Compound & System & Method & Remark & Result \\
\hline
gaseous PbMe & - & ωB97M-V//PBE0-D3(BJ) & spin-orbit coupling is treated only roughly & ground-spin-state multiplicity 2 \\
Si-terminated bare CoSi$_2$(111) surface (outermost trilayer Si-Co-Si) & surface Co atom (bonded to 7 Si, and to O of the adsorbate; 0.5 Å below the adsorbate-free surface's top heavy atom; one of 2 alike) beside intact adsorbed O3, coverage 0.91 per nm² & PBEsol ΔSCF on r²SCAN+rVV10 geometries & its lab check passed, but had no case like this; its calibration, in a metal, may not carry over; at best metastable, as a reacted form is lower & Co 2p3/2 core-electron binding energy (CEBE) from E$_F$ on a scale anchored to one measured line 778.38 eV \\
an adlayer of atomic C on Si-terminated Mo3Si(110) & 1.35 nm² cell & RPBE//rev-vdW-DF2 & not checked against measurements; lies above a mixture of thinner and denser layers in rev-vdW-DF2 & E$_{form}$ per adsorbate (mean, 3.0 nm⁻², reference states CH$_4$(g), H$_2$(g)) 2.73 eV \\
MoS$_2$ (2H, freestanding monolayer, 4% biaxial tension) with N in place of one S atom & - & hybrid DFT (HSE06) & not checked against measurements & zero-charge formation energy from gaseous N$_2$ and α-S 2.54 eV \\
H2 adsorbed on Ru(10-15) precovered with 11.8 O per nm² & 1.35 nm² cell & RPBE//rev-vdW-DF2 & the same calculation in rev-vdW-DF2 missed its lab check on clean surfaces; it may split as it lands; the search may have missed a lower arrangement of the layer & adsorption energy difference from the bare surface (positive if weaker) 0.55 eV \\
a-Al$_2$O$_3$ (7.2 OH/nm²) & surface Al atom (bonded to 4 O, and to O of the adsorbate; 1.7 Å below the adsorbate-free surface's top heavy atom) beside reacted HCOOH (split into CHO2 (on Al) and H (on O)), coverage 0.90 per nm² & r²SCAN ΔSCF on r²SCAN+rVV10 geometries & one small patch, and a learned potential made the glass; the surface is metastable, as it has a lower form; other products may be lower & binding energy offset of the aluminum 2p3/2 photoemission peak from the substrate's own peak 0.58 eV; Al 2p3/2 initial-state shift vs. the substrate line 0.37 eV; final-state term of ΔE$_B$(Al 2p3/2) relative to the substrate peak 0.21 eV \\
N on O's site in amorphous Ga2O3 & at an O site originally bonded to Ga at 1.86 Å, Ga at 1.94 Å, Ga at 2.05 Å, Ga at 2.08 Å, Fermi level at the conduction band minimum, against ½N2 and ½O2 & HISS & a learned potential made the glass; not checked against measurements, and a related check on crystals missed; a single hole may be bound too weakly; one site in one model & E$_{form}$, charge state 0 4.85 eV \\
clean Mo(110) & MoF6 adsorbed, 1.12 nm² cell, gas at 10 Pa & transition-state theory on rev-vdW-DF2//r²SCAN+rVV10 & this method missed its lab check on desorption & log10 of the equilibrium fractional coverage by the intact molecule at 250 °C, ignoring reactions 0.0 \\
gas-phase reaction SnCl3(NEtMe) → SnHCl3 + MeN=CHMe & - & PBE0-D3(BJ) & not checked against measurements & reaction enthalpy at 298 K 87.8 kJ mol⁻¹; entropy of reaction at 298 K and 1 bar 168 J/(mol K) \\
the aqueous reaction CH3C(O)OOH + Ge(GeH3)4 → CH3COOH + Ge(GeH3)3(OGeH3) & undissociated molecules at 1 mol/L in pure water, no explicit solvent & ωB97M-V/SMD//B3LYP-D4 & checked against only a few measurements & ΔG at 25 °C -332.3 kJ mol⁻¹; change in electronic energy on reaction -335.1 kJ mol⁻¹ \\
gas-phase WO⁺ production via e⁻ + WO(NH$_2$) → WO⁺ + NH$_2$ + 2e⁻ & - & PBE0-D3(BJ)//ωB97X-D3(BJ) & not checked against measurements & 0 K thermochemical limit for the reaction 11.83 eV \\
zinc-blende ZnS(110), with one H2S for each top Zn, a third of them split into SH and H & reaction S-H* + MoO2Cl2 → S-MoO2Cl* + HCl (first ligand exchange), 1.22 nm² cell & ωB97M-V//r²SCAN+rVV10 & r2SCAN+rVV10 missed its lab check on barriers; the reference surface relaxed to a lower form & activation energy with respect to the adsorbed reactant 0.94 eV; saddle-point energy relative to the separated reactants 0.06 eV; ΔE‡_rev (adsorbed products) 0.71 eV; overall activation energy, largest rise from any state to a later one, with desorption included 0.94 eV \\
e + CuF(OH) → F + Cu(OH)+ + 2e (dissociative ionization, gas phase) & - & PBE0-D3(BJ)//ωB97X-D3(BJ) & not checked against measurements & 0 K thermochemical limit for the reaction 13.08 eV \\
gaseous La(OMe)2⁻ & anion of: dimethoxolanthanum & ωB97M-V//ωB97X-D3(BJ) & - & spin degeneracy of the electronic ground state 1 \\
gaseous MoCpH & name: (cyclopentadienyl)hydridomolybdenum & CCSD(T)//ωB97X-D3(BJ) & not checked against measurements; a ground state's spin is unsure; spin-contaminated & vertical EA 0.66 eV \\
the aqueous cleavage of the Si-H bond of Si(OH)2F-H by F⁻ & 3 further explicit waters, etchant at 1 mol/L, associative path & ωB97M-V/C-PCM//B3LYP-D4 & this method missed its lab check & Gibbs free energy of association of the separated reactants into the reactant complex at 25 °C 4.1 kJ mol⁻¹; Gibbs free energy change at 25 °C from the separated reactants to transition state 1 (Si-F bond-forming step) 13.9 kJ mol⁻¹; G$_{rel}$ of the 1st intermediate (adduct, T = 25 °C, referenced to separated reactants) -6.5 kJ mol⁻¹; G(TS2) − G(separated reactants) for the Si–H bond-breaking step at 25 °C 69.5 kJ mol⁻¹; relative free energy of the bond-cleaved second intermediate bearing a new group on its center (25 °C, sum of isolated reactants set to zero) 52.2 kJ mol⁻¹; Gibbs free energy of TS3 (2 H transfers) relative to the separated reactants at 25 °C 56.3 kJ mol⁻¹ \\
rearranged model of OH-containing a-InGaZnO$_4$ with HCl adsorbed at an areal density of 0.9 nm⁻² & reaction HCl(g) → HCl(surface, split or whole), 1.16 nm² cell & r²SCAN+rVV10 & not checked against measurements; a rebuilt layer, which a real surface needn't reach; one patch of a glass that a learned potential made & integral reaction energy at this coverage, averaged from zero coverage -2.04 eV \\
solid Cu(C8H5F3NO)2 (C8H5F3NO has SMILES [O-]C(=Cc1ccccn1)C(F)(F)F) & molecular crystal, space group P-1, 2 formula units per primitive cell & rev-vdW-DF2 & - & density ρ 1.880 g/cm3; lowest optic mode frequency at the Brillouin-zone centre 23 cm-1 \\
amorphous indium zinc oxide with an atomic In:Zn ratio of 1:1 & Zn atom (bonded to 4 O; 2.71 Å from the defect) at an O vacancy holding one H (charge +1; as H on metal; the missing O was bonded to 1 In and 3 Zn; nearest metals Zn at 1.9 Å, Zn at 2.0 Å, Zn at 2.1 Å, Zn at 2.7 Å and In at 3.0 Å) & DFT (r2SCAN) & such values missed their lab check; a learned potential made the glass; includes a lasting rearrangement of the glass; the sign means little, as η is near 1 & electric quadrupole interaction constant C_Q(⁶⁷Zn) -19.6 MHz; asymmetry parameter η of the electric field gradient tensor 0.92 \\
β-Si$_3$N$_4$(0001) with surface group densities of 6.0 nm⁻² (OH) and 6.0 nm⁻² (NH) & reaction O-[C4H12NSi]* + Ru(EtCp)2 → O-Ru(EtCp)* + [C4H12NSi]EtCp (Ru(EtCp)2 = bis(ethylcyclopentadienyl)ruthenium) at a full inhibitor layer of bis(dimethylamino)dimethylsilane (bound by SiMe2(NMe2)2 + H* → SiC4H12N* + C2H7N; 2.0 per nm²), less one molecule per cell,, 1.50 nm² cell, gas at 10 Pa & transition-state theory on ωB97M-V//r²SCAN+rVV10 & not checked against measurements; from a constrained structure, not a true saddle; the slab has a lower form; with estimated vibrations & base-10 logarithm of the unimolecular rate constant from the adsorbed state in s⁻¹ at 250 °C -48.1 \\
hydroxylated monoclinic ZrO$_2$($\bar{1}$11) with 4.5 bridging OH nm⁻² & reaction O-H* + MoO2Cl2 → O-MoO2Cl* + HCl at a full inhibitor layer of butanal (bound by butanal + H* → C4H9O*; 3.0 per nm²), 1.33 nm² cell & optB88-vdW//r²SCAN+rVV10 & not checked against measurements; a lower path may exist; from a constrained structure, not a true saddle; the top may be a constrained point on the way into the layer & E$_{TS}$ − E(separated reactants) -0.42 eV; change in transition-state energy due to the inhibitor (inhibited − uninhibited, most favorable site on each) 1.45 eV \\
gas-phase silylation reaction Zn(C$_2$H$_5$)$_2$ + SiH$_2$Cl$_2$ → Zn(SiHCl$_2$)(C$_2$H$_5$) + C$_2$H$_6$ & - & PBE0-D3(BJ)//ωB97X-D3(BJ) & not checked against measurements & enthalpy of activation at 298 K (singlet pathway, from separated reactants) 129.4 kJ mol⁻¹ \\
4-atom Rh cluster on a single sheet of h-BN & lowest form found, unreacted with the surface & HSE06+D3(BJ)//r²SCAN+rVV10 & the same calculation in r2SCAN+rVV10 missed its lab check & E$_b$/n relative to isolated adatoms (positive = attractive) 1.41 eV; binding energy per atom relative to free atoms (positive = bound) 2.30 eV; E_2 + E_2 − E$_N$ (adsorbed clusters, N the total number of atoms) 3.19 eV \\
SiGe (F-43m) with Tl on 3.12% of the Ge sites (7.3×10²⁰ cm⁻³) & ordered alloy, periodic array of neutral dopants, at the undoped r2SCAN lattice, no spin-orbit coupling & LAK on r²SCAN geometries & not checked against measurements & energy difference between the valence band edge and the Fermi level (E$_v$ − E$_F$) 0.260 eV; E$_C$ − E$_F$ 1.216 eV \\